HSE06 hybrid DFT gives Ca4Ga7AlO16 [Pmn21, orthorhombic] a theoretical band gap of 5.27 eV.
r2SCAN+rVV10 gives Th2CSe [R-3m, rhombohedral] a theoretical band gap of 0.00 eV.
HSE06 hybrid DFT predicts that Cs4NaSnWO3F9 [Pm] has a theoretical band gap of 5.59 eV.
r2SCAN meta-GGA gives YSc3C3 [R3c, rhombohedral] a theoretical band gap of 0.69 eV.
DD-r2SCANH with spin-orbit coupling gives AgGaOS [P21/c, monoclinic] a theoretical band gap of 2.43 eV.
HSE06+D3 predicts that As15Te2S16Br15 [P1, triclinic] has a theoretical band gap of 1.17 eV.
r2SCAN meta-GGA gives Mg10Zn10Ge2Si18AsN39 [P1] a theoretical band gap of 2.86 eV.
HSE06 hybrid DFT gives Na3AuO2 [Ibam, orthorhombic] a theoretical band gap of 2.44 eV.
Measurements on InGaO3 (C2/m) find a band gap of 3.3 eV (β-Ga2O3 type, approximate). an optimally tuned hybrid with spin-orbit coupling predicts that β-InGaO3 has a theoretical band gap of 4.23 eV.
HSE06 hybrid DFT predicts that Zn5Al18O32 [R3m, rhombohedral] has a theoretical band gap of 5.51 eV.
r2SCAN meta-GGA gives magnesium ferrite (MgFe2O4) [Imma, orthorhombic] a theoretical band gap of 0.75 eV.
r2SCAN meta-GGA predicts that Lu5Si4 [P21/c] has a theoretical band gap of 0.00 eV.